(221)-oriented TcSi surface [P2_13]; r²SCAN; surface formation energy 2.60 J/m2